Simulation summary

Rh(111) with adsorbed PH3 and no other surface species or termination layer, molecularly adsorbed at 1.01 per nm² by r2SCAN+rVV10 (remark: this method missed its lab check; at best metastable, as a reacted form is lower in r2SCAN+rVV10) → Ead (negative values indicate attraction to the surface) -1.96 eV
SnMe(NMe2)3 adsorbed on hydroxylated α-Al2O3(0001), with 15.3 bridging OH per nm², molecularly adsorbed at 0.73 per nm² by RPBE-D3//r2SCAN+rVV10 (remark: not checked against measurements) → Ead (negative values indicate attraction to the surface) -1.17 eV
ZnMe2 adsorbed on Ru(0001), with a full layer of H in fcc hollows, molecularly adsorbed at 0.99 per nm² by r2SCAN+rVV10 (remark: not checked against measurements) → Ead (negative values indicate attraction to the surface) -0.45 eV
InMe3 adsorbed on β-Si3N4(0001) with 6.0 NH2 and 6.0 NH per nm², molecularly adsorbed at 0.67 per nm² by RPA+rSE@PBEsol//r2SCAN+rVV10 (remark: not checked against measurements) → Ead (negative values indicate attraction to the surface) -1.00 eV
Ni(CO)4 adsorbed on bare Cu(111), coverage 1.14 per nm², intact by rev-vdW-DF2 (remark: the same calculation in r2SCAN+rVV10 missed its lab check) → Ead (negative values indicate attraction to the surface) -0.75 eV
SiHCl3 adsorbed on F-terminated Si(100)-(2×1) with one F per dimer atom, molecularly adsorbed at 0.85 per nm² by r2SCAN+rVV10 (remark: not checked against measurements; at best metastable, as a reacted form is lower in r2SCAN+rVV10) → Ead (negative values indicate attraction to the surface) -0.33 eV
octafluorocyclobutane adsorbed on bare rutile SnO2(110), molecularly adsorbed at 0.78 per nm² by RPBE-D3//r2SCAN+rVV10 (remark: not checked against measurements; depends on the slab's thickness) → Ead (negative values indicate attraction to the surface) -0.25 eV
1,2,4-triazole adsorbed on bare Co(0001), molecularly adsorbed at 1.19 per nm² by r2SCAN+rVV10 (remark: this method missed its lab check) → Ead (negative values indicate attraction to the surface) -1.18 eV
pyridine adsorbed on amorphous SiO2 with 2.1 OSiMe3 and 2.1 OH per nm², molecularly adsorbed at 0.69 per nm² by RPBE-D3//r2SCAN+rVV10 (remark: not checked against measurements; distant slab atoms move, so it may depend on the cell's size; one small patch, and a learned potential made the glass; the surface is metastable, as it has a lower form) → Ead (negative values indicate attraction to the surface) -0.75 eV
MoO2Cl2 adsorbed on Mo(110) precovered with 7.1 CH3 per nm², 1.12 nm² cell by optB88-vdW//rev-vdW-DF2 (remark: the same calculation in rev-vdW-DF2 missed its lab check on clean surfaces) → adsorption energy, with more negative values meaning stronger binding -2.77 eV
HfCp2Cl2 adsorbed on amorphous HfO2 with 6.7 OH per nm², coverage 0.84 per nm², intact by RPBE-D3//r2SCAN+rVV10 (remark: not checked against measurements; one small patch, and a learned potential made the glass) → Ead (negative values indicate attraction to the surface) -1.39 eV
Pt(acac)2 adsorbed on Pt(111), acac: acetylacetonate by RPBE//rev-vdW-DF2 (remark: the same calculation in rev-vdW-DF2 missed its lab check) → adsorption energy, with more negative values meaning stronger binding 0.64 eV, formation energy relative to Pt(s), CH4(g), H2O(g) and H2(g) 14.40 eV